Calculations on an In substitutional on Mo (In_Mo) in layered hexagonal MgMoN2 (on 1 of 8 sublattice sites) with HSE06 hybrid DFT yield a calculated electronic gap between occupied and empty levels of 0.000 eV.
Calculations on orthorhombic K3F2Br (space group Immm, #71) with DFT (PBEsol) yield a volume of 24.8 Å³/atom.
With HSE06 hybrid DFT, we obtain for monoclinic MgZn5S5Se (space group Cm, #8) a calculated largest eigenvalue gap in the neighborhood of the Fermi level of 3.101 eV and a calculated electronic gap between occupied and empty levels of 3.101 eV.
Calculations on a neutral Ti vacancy (V_Ti) (7-fold site) in monoclinic Ti5Te8 (titanium telluride) (space group C2/m, #12) (26-atom cell, Te-rich growth conditions) with DFT (PBEsol) yield a defect formation enthalpy ΔH_f of 0.20 eV.